Computed values

titanium orthosilicate (TiSiO4) [Cmmm, orthorhombic]; SevenNet-l3i5 (machine-learned potential); ΔEf -2.77 eV per atom
La4PdPt3Si4 [P1, triclinic], Cm atomic arrangement; DFT-PBEsol; electronic DOS in a window of about ±0.4 eV centered on the Fermi energy 0.667 states/eV per atom; energy difference ΔE with respect to the C2 ordered configuration 0.285 meV/atom
Ti4RuNiAl6 [Imm2, orthorhombic]; OFR2; calculated band gap 0.00 eV
Rb2AuI3Br2 [P-1, triclinic]; GW (G0W0 from r2SCAN); calculated smallest valence-to-conduction band gap at the same k-point 1.055 eV
Ir2PtNi [P4/mmm]; DFT-PBEsol; ΔEf 0.08 eV per atom
Cs3RbOCl2 [Immm, orthorhombic]; DFT-PBEsol (remark: doubtful); hole effective mass mh* harmonically averaged over directions 0.878 m₀
Cs2LaYO4 [P2/m, monoclinic]; SCAN+rVV10; threshold energy for strong absorption (10 per micrometer) 5.094 eV; reflectivity at 589 nm 11.58 %; real part of the complex refractive index at 589 nm 2.032; imaginary part of the refractive index at 589 nm 0.000; real part of the complex refractive index at 193 nm 2.502; imaginary part of the refractive index at 193 nm 0.749
Pt5CuP [P4/mmm, tetragonal]; WC; electronic DOS in a window of about ±0.2 eV centered on the Fermi energy 0.777 states/eV per atom
Hf3Fe4Al [R-3m]; PET-OMat-S (machine-learned potential); ΔEf -0.35 eV per atom
Sc2Pd2Sn [P4/mbm, tetragonal]; DFT-PBEsol; electronic DOS in a window of about ±0.2 eV centered on the Fermi energy 0.601 states/eV per atom; arithmetic mean of the Voigt and Reuss shear moduli 37.54 GPa; polycrystalline Young's modulus (Hill) 101.5 GPa; elastic modulus C11 172.0 GPa; elastic modulus C12 87.93 GPa; elastic modulus C13 95.93 GPa
Ba3BiO [Pm-3m, cubic]; WC; calculated band gap 0.00 eV
YNiIn [P-62m, hexagonal]; LDA (VWN); calculated band gap 0.00 eV
Ge3Sn2SiN8 [Pm, monoclinic]; PET-MAD-S 1.6 (machine-learned potential); arithmetic mean of the Voigt and Reuss shear moduli 60.83 GPa; polycrystalline Young's modulus (Hill) 159.1 GPa; Poisson's ratio (Voigt–Reuss–Hill average) 0.308; calculated Vickers hardness (empirical relation) 9.186 GPa; aggregate compressional wave velocity VP 6.425 km/s; polycrystalline transverse sound velocity 3.385 km/s
V3B2 [P4/mbm, tetragonal]; DFT-PBEsol; electronic DOS in a window of about ±0.2 eV centered on the Fermi energy 0.376 states/eV per atom
C10H14O4Pt [P-1, triclinic], (001) biaxial strain, ε = +1%; HLE17; calculated band gap 2.69 eV
CaB2Se4 [Cccm, orthorhombic], at the lattice parameters of CaB2S4; DFT-r2SCAN (remark: doubtful); hole effective mass mh* harmonically averaged over directions 0.439 m₀
Ti3Cu [Pm-3m]; WC; electronic DOS in a window of about ±0.2 eV centered on the Fermi energy 1.670 states/eV per atom; average Fermi velocity 1.658 10⁵ m/s
C6I2N4Se2 [P21/c, monoclinic], under 6 GPa; rVV10; volume per atom 14.4 Å³ per atom
Ti2VPtN [P4/mmm, tetragonal], (110) biaxial strain, ε = -0.5%; OFR2; volume per atom 12.8 Å³ per atom
rutile-type tungsten dioxide, +1% (100) biaxial strain, out-of-plane dimension fixed; DFT-HSE06; calculated band gap 0.00 eV
Y2ZrIr3 [P4/mmm, tetragonal], (001) biaxial strain, ε = -1%; DFT-r2SCAN (remark: doubtful); electronic DOS in a window of about ±0.2 eV centered on the Fermi energy 0.376 states/eV per atom; energy relative to the unstrained structure 3.256 meV/atom
Cu9Zn2 [C2/m, monoclinic]; MACE-MPA-0 (machine-learned potential) (remark: without LO-TO splitting); highest phonon wavenumber at q = 0 (without LO–TO splitting) 208 1/cm
WMoRuNi [Pmm2, orthorhombic]; DFT-PBEsol; volume per atom 13.7 Å³ per atom
BaRhO3 [P63/mmc]; MACE-MPA-0 (machine-learned potential); ΔEf -1.76 eV per atom